DFT results

Crystal, Symmetry, System, Method, Result
tantalum(V) oxide, Pmmn, "ε_biax = +2.25% in the (001) plane, all other strains zero", PBEsol, strain energy Es 23.30 meV atom⁻¹; ⟨σ∥⟩ (tension positive) 11.49 GPa
Hf4C3N, R-3m, "(11-20) biaxial strain, ε = -2.4%", PET-OMat-S (machine-learned potential), strain energy Es 24.52 meV atom⁻¹; ⟨σ∥⟩ (tension positive) -13.86 GPa
LaLuSi2O7, C2, +6.75% shear strain between [100] and [010], PBE, strain energy Es 8.059 meV atom⁻¹; shear stress 2.781 GPa
double perovskite strontium magnesium tungstate, I4/m, "(001) biaxial strain, ε = +1%", PBEsol, strain energy Es 1.649 meV atom⁻¹; ⟨σ∥⟩ (tension positive) 2.368 GPa